PtAgSn2 (P-3m1, #164), on the lattice of PtCuSn2 by DFT-PBE => density of states N(E) averaged over approximately EF ± 0.2 eV 0.406 states/eV per atom, Fermi velocity averaged over the Fermi surface 8.353 10⁵ m/s
GaGe2SbTe5 (P3m1) by rVV10 => density of states N(E) averaged over approximately EF ± 0.2 eV 0.329 states/eV per atom
Pd4Se (P-421c, #114), -0.5% biaxial strain in the (001) plane by LAK => density of states N(E) averaged over approximately EF ± 0.2 eV 0.454 states/eV per atom
orthorhombic PtSi (Pnma, #62), +3% uniaxial strain along [100] by DFT-r2SCAN => density of states N(E) averaged over approximately EF ± 0.2 eV 0.252 states/eV per atom
InAs (Pmmn, #59) by DFT (LDA) => density of states N(E) averaged over approximately EF ± 0.2 eV 0.368 states/eV per atom
TiCrC2 (R-3m, #166), +0.75% biaxial strain in the (11-20) plane by DFT-PBEsol => density of states N(E) averaged over approximately EF ± 0.2 eV 0.478 states/eV per atom, Fermi velocity averaged over the Fermi surface 2.861 10⁵ m/s, ΔE vs. the undeformed cell 1.928 meV atom⁻¹, mean in-plane stress σ∥ (positive = tensile) 4.706 GPa
TiTa3NbC5 (R3m, #160), +2.25% biaxial strain in the (10-10) plane by DFT-PBE => density of states N(E) averaged over approximately EF ± 0.2 eV 0.327 states/eV per atom, ΔE vs. the undeformed cell 20.50 meV atom⁻¹, mean in-plane stress σ∥ (positive = tensile) 12.82 GPa
B2 PdIn by DFT-PBEsol => density of states N(E) averaged over approximately EF ± 0.2 eV 0.351 states/eV per atom
Ru2Cu3 (R-3m, #166), -0.5% biaxial strain in the (0001) plane by DFT-PBEsol => density of states N(E) averaged over approximately EF ± 0.2 eV 0.766 states/eV per atom, ΔE vs. the undeformed cell 0.952 meV atom⁻¹, mean in-plane stress σ∥ (positive = tensile) -2.374 GPa
Pd3In2PCl (R3m, #160), at 5 GPa by DFT-PBEsol => density of states N(E) averaged over approximately EF ± 0.2 eV 0.352 states/eV per atom
NbC (P63/mmc, #194), at 10 GPa by DFT-PBEsol => density of states N(E) averaged over approximately EF ± 0.2 eV 0.527 states/eV per atom
TaCo7 (P4/mmm, #123), on the lattice of MnCo7 by DFT (LDA) => density of states N(E) averaged over approximately EF ± 0.2 eV 1.424 states/eV per atom, spin polarization near EF 6.23 %, highest spin moment of any atom 1.448 μ_B